{"formula": "La2ScAlO6", "sg": "I4/m", "case": "at 4 GPa", "xc": "r2SCAN", "hole mass (harmonic mean over directions) [m_e]": 1.001}
{"formula": "InGa3Se2S2", "sg": "P3m1", "case": "at 4 GPa", "xc": "PBE+D3(BJ)", "hole mass (harmonic mean over directions) [m_e]": 0.273}
{"formula": "GeWO5", "sg": "Pmm2", "xc": "PBEsol", "remark": "doubtful: the gap is so narrow that the bands may be inverted", "hole mass (harmonic mean over directions) [m_e]": 2.468}
{"formula": "Ge3SO6", "sg": "Cmcm", "case": "at 2 GPa", "xc": "PBE", "remark": "doubtful", "hole mass (harmonic mean over directions) [m_e]": 2.300}
{"formula": "CdZn3S2Te2", "sg": "P-4m2", "case": "+1.6% biaxial strain in the (001) plane", "xc": "LDA", "hole mass (harmonic mean over directions) [m_e]": 0.173, "energy relative to the unstrained cell [meV/atom]": 2.393, "mean in-plane stress, positive in tension [GPa]": 0.963}
{"formula": "SbTiNbO6", "sg": "P-1", "case": "+1% biaxial strain in the (001) plane", "xc": "PBEsol", "hole mass (harmonic mean over directions) [m_e]": 0.911, "energy relative to the unstrained cell [meV/atom]": 1.352, "mean in-plane stress, positive in tension [GPa]": 2.057}
{"formula": "Ge3SiO8", "sg": "P2/m", "case": "+2% biaxial strain in the (100) plane", "xc": "revTPSS", "hole mass (harmonic mean over directions) [m_e]": 1.523, "energy relative to the unstrained cell [meV/atom]": 9.399, "mean in-plane stress, positive in tension [GPa]": 8.354}
{"formula": "BHfN2Cl", "sg": "I-4m2", "xc": "vdW-DF-cx", "hole mass (harmonic mean over directions) [m_e]": 0.952}
{"formula": "BaSrZr2O6", "sg": "Amm2", "case": "-0.5% uniaxial strain along [001]", "xc": "LDA", "hole mass (harmonic mean over directions) [m_e]": 1.262}
{"formula": "ZrSn4S10", "sg": "P-3m1", "xc": "PBE+D3(BJ)", "hole mass (harmonic mean over directions) [m_e]": 1.017}
{"formula": "AlSi2TaO8", "sg": "I-4m2", "xc": "PBE", "hole mass (harmonic mean over directions) [m_e]": 1.997}
{"formula": "KLaZr2O6", "sg": "P4/mmm", "xc": "PBEsol", "remark": "doubtful", "hole mass (harmonic mean over directions) [m_e]": 1.557}
{"formula": "GeSi2O6", "sg": "C2", "case": "+1% biaxial strain in the (001) plane, other dimensions held", "xc": "PBEsol", "remark": "doubtful", "hole mass (harmonic mean over directions) [m_e]": 3.323}
{"formula": "TlGeI3", "sg": "R3m", "xc": "LDA", "hole mass (harmonic mean over directions) [m_e]": 0.110}
{"formula": "Pb6ZnSe7", "sg": "R-3m", "xc": "r2SCAN", "hole mass (harmonic mean over directions) [m_e]": 0.123}
{"formula": "Cd2MnSeTe2", "sg": "Imm2", "case": "-2% biaxial strain in the (001) plane", "xc": "LDA", "remark": "doubtful: the gap is so narrow that the bands may be inverted", "hole mass (harmonic mean over directions) [m_e]": 0.091}